Simulation summary

1. Hf4NiGe4 (#12): hybrid DFT (HSE06) (remark: doubtful: it includes the strain energy of another functional's geometry) formation energy from the elements -0.72 eV atom⁻¹
2. copper germanide (Cu3Ge) (#139): mBEEF (remark: doubtful: it includes the strain energy of another functional's geometry) formation energy from the elements -0.02 eV atom⁻¹
3. YPt2Ga (#194): BLYP (remark: doubtful: it includes the strain energy of another functional's geometry) formation energy from the elements -1.05 eV atom⁻¹
4. MgHg3STe3 (Amm2): PET-MAD-S 1.6 (machine-learned potential) formation energy from the elements -0.41 eV atom⁻¹
5. BaRuCoO5 (#15): WC (remark: doubtful: it includes the strain energy of another functional's geometry) formation energy from the elements -1.58 eV atom⁻¹
6. Cd5HgS2Se4 (#1): PET-OMAD-S (machine-learned potential) formation energy from the elements -0.52 eV atom⁻¹
7. CrMoPt6 (#187): DFT (PBEsol) (remark: doubtful: two programs disagree under PBEsol) formation energy from the elements -0.22 eV atom⁻¹
8. Ta5Nb4Pt (#123): vdW-DF-cx (remark: doubtful: it includes the strain energy of another functional's geometry) formation energy from the elements -0.14 eV atom⁻¹
9. Ba2VS4 (#11): DFT (r2SCAN) formation energy from the elements -1.90 eV atom⁻¹
10. Rh2O3(II)-type ferric oxide (#60): DFT (PBEsol) (remark: doubtful) formation energy from the elements -1.26 eV atom⁻¹ [experiment: Fe2O3 (R-3c): formation enthalpy -820 kJ/mol (heated to 1000 C)]
11. Bi4Sb2Se9 (#2): TM (remark: doubtful: it includes the strain energy of another functional's geometry) formation energy from the elements -0.37 eV atom⁻¹
12. Li2YLuF8 (#82): DFT (PBEsol) formation energy from the elements -3.76 eV atom⁻¹
13. Sr5Si4 (#12): DFT-LDA (remark: doubtful: it includes the strain energy of another functional's geometry) formation energy from the elements -0.54 eV atom⁻¹
14. VSnS3Se (#46): r2SCAN+rVV10 (remark: doubtful: it includes the strain energy of another functional's geometry) formation energy from the elements -0.72 eV atom⁻¹
15. Al4In2N5As (#1): MACE-MPA-0 (machine-learned potential) formation energy from the elements -0.74 eV atom⁻¹
16. ScHf2Zr4 (#166): DFT (r2SCAN) formation energy from the elements 0.01 eV atom⁻¹
17. ZrSn3S7Se (#6), sheet, 1L: DFT-LDA (remark: doubtful: it includes the strain energy of another functional's geometry) formation energy from the elements -0.68 eV atom⁻¹
18. Ti2TaMo2 (#166): DFT (PBEsol) formation energy from the elements -0.14 eV atom⁻¹
19. Mg14YSc (P4/mmm): PET-MAD-S 1.6 (machine-learned potential) formation energy from the elements -0.02 eV atom⁻¹
20. BaMgAu (#189): rMS-RPBEl (remark: doubtful: it includes the strain energy of another functional's geometry) formation energy from the elements -0.53 eV atom⁻¹
21. Ge2Si7C (Imm2): DFT (PBEsol) formation energy from the elements 0.21 eV atom⁻¹
22. MnAgIn2Se4 (I-42m): DFT (r2SCAN) (remark: doubtful: it includes the strain energy of another functional's geometry) formation energy from the elements -0.57 eV atom⁻¹
23. lithium hafnium chloride (Li2HfCl6) (#148): PET-MAD-S 1.6 (machine-learned potential) (remark: doubtful: it includes the strain energy of another functional's geometry) formation energy from the elements -2.13 eV atom⁻¹
24. CrRh2 (P-62m): MACE-MPA-0 (machine-learned potential) formation energy from the elements -0.09 eV atom⁻¹